tetragonal Co4NbTi (P4_122) was studied in PET-OMat-S (machine-learned potential), where its transverse speed of sound in a polycrystal equals 3.533 km/s and its elastic Debye temperature equals 505.3 K. monoclinic PdNi3PtZr (Cm) (ordering with Cm symmetry, 42% of pairs unlike) was studied in PET-OMat-S (machine-learned potential), where its transverse speed of sound in a polycrystal equals 2.652 km/s and its elastic Debye temperature equals 367.6 K. monoclinic TlAg2RbSe2 (C2/m) was studied in PET-MAD-S 1.6 (machine-learned potential), where its transverse speed of sound in a polycrystal equals 1.532 km/s and its elastic Debye temperature equals 167.5 K. SrAg2GeS3Se (P2) was studied in PET-MAD-S 1.6 (machine-learned potential), where its transverse speed of sound in a polycrystal equals 1.774 km/s and its elastic Debye temperature equals 207.1 K. Within PBEsol, Ag2B2S2TeSe (C2) is found to have a transverse speed of sound in a polycrystal of 2.176 km/s and an elastic Debye temperature of 278.4 K. Within PBEsol, monoclinic PbAuAgO2 (C2/c) is found to have a transverse speed of sound in a polycrystal of 1.189 km/s and an elastic Debye temperature of 154.8 K. tetragonal Ga2Rh4CrMg (P4/mmm) was studied in PBEsol, where its transverse speed of sound in a polycrystal equals 3.153 km/s and its elastic Debye temperature equals 439.9 K. Within SevenNet-0 (machine-learned potential), triclinic AlGaInSb3 (P1) (P1 ordering) is found to have a transverse speed of sound in a polycrystal of 1.535 km/s and an elastic Debye temperature of 168.7 K. Within rev-vdW-DF2, orthorhombic scandium(III) selenide (Sc2Se3) (Pnma) is found to have a transverse speed of sound in a polycrystal of 2.770 km/s and an elastic Debye temperature of 333.4 K. Within HSEsol, orthorhombic SnAuSr2 (Amm2) is found to have a transverse speed of sound in a polycrystal of 1.680 km/s and an elastic Debye temperature of 175.4 K. Within PBEsol, rhombohedral Al2PAs (R-3m) is found to have a transverse speed of sound in a polycrystal of 3.593 km/s and an elastic Debye temperature of 422.5 K. Within PET-OMat-S (machine-learned potential), triclinic Zn3STe2 (P1) is found to have a transverse speed of sound in a polycrystal of 2.160 km/s and an elastic Debye temperature of 249.7 K. tetragonal Ni4Pd3Mn (I4/mmm) was studied in r2SCAN, where its transverse speed of sound in a polycrystal equals 2.853 km/s and its elastic Debye temperature equals 406.8 K. rhombohedral MnCu2Pt2 (R-3m) was studied in PBEsol (remark: not the ground state), where its transverse speed of sound in a polycrystal equals 2.304 km/s and its elastic Debye temperature equals 323.6 K. Within PBEsol, tetragonal In3Ir4Fe (P4/mmm) (at the lattice parameters of FeIr4Al3) is found to have a transverse speed of sound in a polycrystal of 2.112 km/s and an elastic Debye temperature of 300.9 K. RbLiAg2Se2 (C2/m) was studied in PBEsol, where its transverse speed of sound in a polycrystal equals 1.266 km/s and its elastic Debye temperature equals 134.2 K. Within SevenNet-0 (machine-learned potential), SrMg2Ti2O7 (P1) is found to have a transverse speed of sound in a polycrystal of 3.695 km/s and an elastic Debye temperature of 543.0 K. Ti2SiCrC4 (P3m1) (on the lattice of Ti2SiMoC4) was studied in PBEsol, where its transverse speed of sound in a polycrystal equals 3.989 km/s and its elastic Debye temperature equals 579.7 K. Within PET-OMAD-S (machine-learned potential), orthorhombic CuRu3Ti4 (Fmmm) is found to have a transverse speed of sound in a polycrystal of 3.009 km/s and an elastic Debye temperature of 415.4 K. tetragonal NbSrNO2 (P4mm) was studied in PBEsol, where its transverse speed of sound in a polycrystal equals 3.336 km/s and its elastic Debye temperature equals 463.1 K. orthorhombic Zr2TaC (Cmmm) (at the lattice parameters of TaTi2C) was studied in PBEsol, where its transverse speed of sound in a polycrystal equals 2.881 km/s and its elastic Debye temperature equals 399.9 K. orthorhombic Ca3BaS4 (Cmmm) was studied in r2SCAN, where its transverse speed of sound in a polycrystal equals 3.396 km/s and its elastic Debye temperature equals 379.7 K. Within PBEsol, Mg2V2O7 (C2/m) is found to have a transverse speed of sound in a polycrystal of 3.667 km/s and an elastic Debye temperature of 534.1 K. Within PBEsol, monoclinic ZnCdMg2O4 (Pm) is found to have a transverse speed of sound in a polycrystal of 2.743 km/s and an elastic Debye temperature of 392.6 K.